DFT results

SevenNet-0 (machine-learned potential) gives ordered Hf$_{0.5}$Zr$_{0.5}$N [P-3m1, no. 164] a shear modulus (VRH average) of 96.38 GPa, a Hill-averaged Young's modulus of 258.4 GPa, an elastic stiffness coefficient c$_{11}$ of 393.1 GPa, an elastic stiffness coefficient c$_{12}$ of 198.4 GPa, an elastic stiffness coefficient c$_{13}$ of 221.0 GPa and an elastic stiffness coefficient c$_{33}$ of 361.9 GPa.

RPBE predicts that the (10-11) surface of PdIr [R-3m] (9.4 Å film) (remark: doubtful: it includes the strain energy of another functional's geometry) has a specific surface energy of 1.91 J/m2.

PET-MAD-S 1.6 (machine-learned potential) gives the (010) surface of Sc4AlInN6 [Pmmn] (9.4 Å film) a specific surface energy of 2.77 J/m2.

r²SCAN gives a neutral S vacancy in Bi2O2S [Fmmm] (25-atom cell, from the pure elements) an energy of formation of 3.12 eV.

PBEsol+D3(BJ) predicts that the point defect $\mathrm{Bi_{Zn}}$ in Mg$_2$CdZnO$_4$ [Pmm2, no. 25] (1/4 substitution) has a computed largest eigenvalue gap in the neighborhood of the Fermi level of 1.605 eV and a computed gap between the highest occupied and lowest unoccupied levels of 0.000 eV.

PET-OMat-S+D3(BJ) (machine-learned potential) predicts that the point defect $\mathrm{Cu_{Zn}}$ in ordered Cd$_{0.5}$Zn$_{0.5}$O [P3m1, no. 156] (-2.4% biaxial strain in the (0001) plane (indexed on the ordered cell), 1 in 9) has an energy of substitution of 2.65 eV.

LDA predicts that a neutral N interstitial in InGa3Al2N6 [Cm] (24-atom cell) has a total spin magnetic moment of the cell of 1 μ_B and a highest spin moment of any atom of 0.618 μ_B.

MACE-MPA-0 (machine-learned potential) predicts that the (001) surface of RuIr [Pmmn] (4.7 Å film) has a specific surface energy of 3.46 J/m2.

WC gives a free-standing 2D crystal of In$_6$Te$_3$SeS$_2$ (remark: doubtful: it includes the strain energy of another functional's geometry) an E$_{mix}$ (reference: In$_2$TeSe and In$_2$TeS sheets of the same type) of -1.267 meV per atom.

GGA-PBE predicts that the (100) surface of CsRbGa2S4 [C2] (7.1 Å film) has a ⟨d$_{NN}$⟩ of 2.577 Å, a vertical distance between the film's topmost and bottommost nuclei of 4.376 Å and a closest atom–atom distance of 2.303 Å.

PET-OMat-S (machine-learned potential) predicts that the point defect $\mathrm{Y_{Hf}}$ in HfNbC$_2$ [Pmmm, no. 47] (biaxially strained by +0.8% in the (100) plane ({110} in cubic notation), substituted fraction 1/8) has an energy of substitution of 1.67 eV.

SevenNet-0 (machine-learned potential) gives the neutral point defect $\mathrm{Al_{La}}$ in LaYAl$_2$O$_6$ [R32, no. 155] (40-atom simulation cell, with respect to the elemental phases) an energy of formation of 4.64 eV.

GGA-PBE gives the (10-10) facet of PtZnSn$_2$ [P-3m1, no. 164] (11.4 Å slab) a work function φ of 4.26 eV.

GGA-PBEsol gives Sn substituting for Al in AlN [R3m] (under +2.25% of biaxial strain in the (111) plane, 1 in 16) a unit-cell parameter a of 3.165 Å, a c of 7.588 Å, a ⟨d⟩ from the doped site to its 4 NNs of 2.073 Å and a volume change per atom of 0.894 %.

GGA-PBEsol gives the (1 0 0) facet of MgCuSe$_2$ [Pmn2$_1$, no. 31] (6.0 Å slab) a ⟨d$_{NN}$⟩ of 2.380 Å, a vertical distance between the film's topmost and bottommost nuclei of 4.653 Å and a closest atom–atom distance of 2.277 Å.

GGA-PBEsol predicts that ScAlB2N4 [P3m1] has a density of 3.456 g/cc, a ⟨d$_{NN}$⟩ of 1.667 Å, a unit-cell parameter a of 2.921 Å, a c of 9.724 Å, a mean interatomic distance between aluminum and its 4 nearest neighbouring atoms of 1.839 Å and a mean interatomic distance between scandium and its 4 nearest neighbouring atoms of 1.994 Å.

rev-vdW-DF2 predicts that a free-standing 2D crystal of MnBi$_2$Te$_4$ [R-3m, no. 166] (layer number N = 1) has an EA of 4.30 eV.

PET-OMat-S (machine-learned potential) predicts that the neutral point defect $\mathrm{Va_{N}}$ (next to 3 Ge and 1 Si) in ZrGe$_3$Si$_2$N$_8$ [R-3m, no. 166] (28-atom simulation cell, with respect to the elemental phases) has an energy of formation of 2.18 eV.

SevenNet-l3i5 (machine-learned potential) predicts that the (1 0 0) facet of ordered Sn$_{0.25}$Si$_{0.75}$ [P2/m, no. 10] (hydrogen-terminated film, 5.7 Å thick) has an E$_{surf}$ with the bulk solid and H$_2$ molecules as reference states of 0.197 J/m2.

GGA-PBEsol predicts that Sn$_2$SiGe$_3$ [P3m1, no. 156] has a volume per atom of 26.0 Å³/atom.

revPBE gives the (0 0 1) facet of cobalt [Fm-3m, no. 225] (5.2 Å slab) a work function φ of 4.31 eV. As measured, Co (fcc, Fm-3m) has a work function of 5 eV.

SevenNet-0+D3(BJ) (machine-learned potential) gives the neutral point defect $\mathrm{Va_{O}}$ in rhombohedral perovskite BiAlO$_3$ (40-atom simulation cell, with respect to the elemental phases) an energy of formation of 5.53 eV.

PBE0@PBE predicts that a thin (110)-oriented layer of aluminum arsenide (ca. 14 Å thick) has a computed E$_g$ of 2.08 eV.

SCAN gives a free-standing 2D crystal of ordered GeTe$_{0.75}$S$_{0.25}$ a VBM depth below vacuum of 4.45 eV.